| formula | space group | experimental value | method | modulus of rigidity (G) [GPa] | elastic modulus [GPa] |
|---|---|---|---|---|---|
| orthorhombic La$_4$AsTe$_3$ | #65 | - | r2SCAN+rVV10 | 32 | 82 |
| Na2MnSnO4 | P2/m | - | r2SCAN+U | 62 | 155 |
| orthorhombic Cu$_{13}$Li$_3$ | #38 | - | DFT (r2SCAN) | 44 | 117 |
| tetragonal AlGaCaSe$_4$ | #125 | - | DFT (r2SCAN) | 21 | 53 |
| tetragonal CoFeZr$_4$ | #97 | - | DFT (r2SCAN) | 32 | 87 |
| tetragonal CdRe$_2$Ti$_3$ | #123 | - | DFT (r2SCAN) | 69 | 181 |
| trigonal AlCo$_2$Si$_2$ | #164 | - | DFT (PBEsol) | 107 | 270 |
| orthorhombic AlTi$_2$Ge$_3$ | #38 | - | DFT (r2SCAN) | 88 | 213 |
| trigonal Zn$_2$CaP$_2$ | #164 | - | DFT (r2SCAN) | 51 | 124 |
| U2RhGa3 | P63/mmc | - | DFT (r2SCAN) | 65 | 164 |
| Rb2PtC2 | P-3m1 | - | r2SCAN+rVV10 | 18 | 48 |
| orthorhombic molybdenum nickel boride | - | - | DFT (r2SCAN) | 195 | 486 |
| orthorhombic Hf$_5$Sc$_5$Si$_6$ | #38 | - | r2SCAN+rVV10 | 78 | 190 |
| hexagonal iron monostannide | - | - | DFT (r2SCAN) | 53 | 134 |
| Er2AsBr2 | P-3m1 | - | r2SCAN+rVV10 | 20 | 50 |
| orthorhombic Al$_2$NiY | #63 | - | DFT (PBEsol) | 61 | 151 |
| tetragonal Sn$_2$FeHf$_4$ | #140 | - | DFT (r2SCAN) | 45 | 115 |
| orthorhombic V$_4$Ge$_2$C | #55 | - | DFT (r2SCAN) | 107 | 270 |
| orthorhombic Ag$_3$Dy$_2$RbTe$_5$ | #63 | - | DFT (r2SCAN) | 18 | 47 |
| rhombohedral Hf$_4$SrSe$_8$ | #166 | - | DFT (r2SCAN) | 26 | 63 |
| orthorhombic Au$_4$Pd$_3$La$_2$ | #63 | - | DFT (r2SCAN) | 34 | 93 |
| La3Pt8Ga3 | Immm | - | r2SCAN+rVV10 | 29 | 81 |
| cubic ordered W$_{0.5}$Mo$_{0.5}$ | #227 | - | DFT (r2SCAN) | 142 | 367 |
| cubic Cu$_{63}$Ta | #225 | - | DFT (r2SCAN) | 55 | 149 |
| trigonal Mn$_3$Si$_2$Se$_6$ | #163 | - | r2SCAN+rVV10 | 30 | 75 |
| Ni2HTeO6 | P1 | - | DFT (r2SCAN) | 33 | 85 |
| CuMnO2 | C2/m | - | r2SCAN+U+rVV10 | 43 | 117 |
| gamma-titanium aluminide | - | TiAl (L1_0 (gamma), P4/mmm): Young's modulus 174.1 GPa (polycrystal, 298 K, single-phase, composition off-stoichiometric, electropolished, tensile test); TiAl (γ, P4/mmm): shear modulus 70.1 GPa | DFT (r2SCAN) | 76 | 187 |
| monoclinic BiKO$_2$ | #15 | - | r2SCAN+rVV10 | 21 | 54 |
| hexagonal NaCs$_2$Sb | #194 | - | r2SCAN+rVV10 | 8 | 20 |
| tetragonal ordered CdTe$_{0.25}$Se$_{0.75}$ | #121 | - | r2SCAN+rVV10 | 14 | 39 |
| W15Ru48Al | Fmm2 | - | DFT (r2SCAN) | 160 | 413 |